With r2SCAN+U+rVV10 shifted to the HSE06 gap, we obtain for MnIn6Cl8 in #148 an onset of direct absorption at 1 per μm of 3.14 eV, a calculated onset above band gap of 0.02 eV, an onset of direct absorption at 10 per μm of 3.18 eV, a direct absorption at 589 nm of 0.00 per μm and an efficiency of an ideal solar cell 0.5 μm thick by direct absorption of 3.1 %.
With r2SCAN+U, we obtain for CaMn(CO3)2 in #148 a distance to the next valence band of its spin of 0.00 eV.
With r2SCAN, we obtain for Sc4Ag3In in R-3m a field gradient Vzz (In) of -1.53 ×10²¹ V/m², a field gradient's asymmetry (In) of 0.00, a quadrupole coupling size (In) of 28.6 MHz and a highest NQR line (In) of 4.76 MHz.
With r2SCAN, we obtain for α-NaFeO2-type SrHfN2 in R-3m a gap slope with pressure of -10.6 meV/GPa, a calculated gap slope with log volume of 1.77 eV, a calculated least direct gap slope with log volume of 2.05 eV and a hydrostatic bulk modulus of 168 GPa.
With r2SCAN, we obtain for SrFeIO6 in P312 a nearest neighbours (I–O) of 1.88 Å, a nearest neighbours (Fe–O) of 2.02 Å and a nearest neighbours (Sr–O) of 2.54 Å.
With r2SCAN, we obtain for Ru-99 Moessbauer spectrometry of La4Ru2Ag3 in #15 an isomer shift against Ru metal (Ru) of -0.10 mm/s, a quadrupole coupling (Ru) of -0.82 mm/s, a field gradient Vzz (Ru) of -10.6 ×10²¹ V/m² and a field gradient's asymmetry (Ru) of 0.52.
With r2SCAN+rVV10, we obtain for K2Ag2MgCl6 in #166 a nearest neighbours (Ag–Cl) of 2.45 Å, a nearest neighbours (Mg–Cl) of 2.48 Å and a nearest neighbours (K–Cl) of 3.17 Å.
With HSE06, we obtain for half-Heusler TiPdSn in F-43m a calculated least direct gap of 1.65 eV, a calculated band gap with spin-orbit coupling of 0.71 eV and a calculated least direct gap with spin-orbit coupling of 1.63 eV.